Computed values

MoCl5 adsorbed on a full inhibitor layer of (dimethylamino)trimethylsilane (bound by SiMe3(NMe2) + H* → SiC3H9* + C2H7N; 3.1 per nm²), less one molecule per cell, on monoclinic HfO2(-111) hydroxylated to 2.3 OH/nm² at terminal sites and 2.3 OH/nm² at bridging sites (1.31 nm² cell) was studied in transition-state theory on optB88-vdW//r2SCAN+rVV10 (remark: not checked against measurements; the reference layer relaxed to a lower form; with estimated vibrations), where its activation energy for molecular desorption from the Arrhenius equation at 400 °C equals 1.13 eV, its log10 of the molecular desorption rate constant in s⁻¹ at 250 °C equals 8.2, its log10 of the molecular desorption rate constant in s⁻¹ at 400 °C equals 10.7 and its log10 of the molecular desorption rate constant in s⁻¹ at 550 °C equals 12.2.
Within transition-state theory on optB88-vdW//r2SCAN+rVV10, dicarbonyl(cyclopentadienyl)(ethyl)ruthenium adsorbed on a full inhibitor layer of acetic acid (bound by AcOH + OH* → C2H3O2* + H2O; 3.4 per nm²) on a-SiO2 (4.1 OH/nm²) (1.45 nm² cell) (remark: not checked against measurements; one patch of a glass that a learned potential made; the slab has a lower form; with estimated vibrations) is found to have an activation energy for molecular desorption from the Arrhenius equation at 250 °C of 0.84 eV, a log10 of the molecular desorption rate constant in s⁻¹ at 150 °C of 7.9, a log10 of the molecular desorption rate constant in s⁻¹ at 250 °C of 9.9 and a log10 of the molecular desorption rate constant in s⁻¹ at 350 °C of 11.1.